{"compound": "orthorhombic FeIr3Pd3Pt", "space_group": "Pmm2, No. 25", "system": "all spins aligned parallel", "method": "PBEsol+SOC", "average DOS within approximately ±0.4 eV of the Fermi level [states/eV per atom]": 1.152, "largest local spin magnetic moment μ_spin [Bohr magnetons]": 2.844, "maximum absolute site-resolved orbital moment m_orb [Bohr magnetons]": 0.110}
{"compound": "NbMoW2Ru4Co8", "space_group": "I4mm", "system": "at 7.5 GPa", "method": "PBEsol", "average DOS within approximately ±0.4 eV of the Fermi level [states/eV per atom]": 0.859}
{"compound": "YGa3", "space_group": "I4/mmm", "method": "r2SCAN+SOC", "average DOS within approximately ±0.4 eV of the Fermi level [states/eV per atom]": 0.457}
{"compound": "monoclinic N6Ta5W3", "space_group": "C2/m, No. 12", "method": "AM05", "average DOS within approximately ±0.4 eV of the Fermi level [states/eV per atom]": 0.393}